First-principles data

monoclinic HfO2, pair made of a Zr dopant on a Hf site and a Si dopant on a Hf site, charge +1, spin 1/2, about C1 symmetry, nucleus: O with 3 Hf at 2.04 to 2.14 Å, 2.7 Å from the atom with the most spin by HSE06 => oxygen-17 hyperfine interaction tensor eigenvalue closest to zero -0.35 MHz, ¹⁷O principal hyperfine coupling constant (middle by magnitude) -0.50 MHz, oxygen-17 hyperfine interaction tensor eigenvalue farthest from zero -16.1 MHz, core correction A_1c to the ¹⁷O Fermi-contact hyperfine coupling 4.25 MHz
corundum (Al2O3), pair made of an O monovacancy and a Hf dopant on an Al site, charge 0, spin 1/2, about C1 symmetry, nucleus: O with 4 Al at 1.84 to 1.98 Å, 3.15 Å from the atom with the most spin by HSE06 => oxygen-17 hyperfine interaction tensor eigenvalue closest to zero -20.1 MHz, ¹⁷O principal hyperfine coupling constant (middle by magnitude) -20.3 MHz, oxygen-17 hyperfine interaction tensor eigenvalue farthest from zero -30.4 MHz, core correction A_1c to the ¹⁷O Fermi-contact hyperfine coupling 2.27 MHz